Task: estimate the r²SCAN-L result for Zr substituting for Sc in ScTi2InC (P2/m) (1 in 6).
Answer: electronic density of states near the Fermi level (within about 0.4 eV) 0.710 states/eV per atom